Calculated properties

When gaseous MgH(OEt) (name: ethoxohydridomagnesium) is calculated with binary-encounter-Bethe (BEB) theory on G0W0 levels//ωB97X-D3(BJ) (remark: not checked against measurements), the electron energy at the peak of the ionization cross section is 70 eV.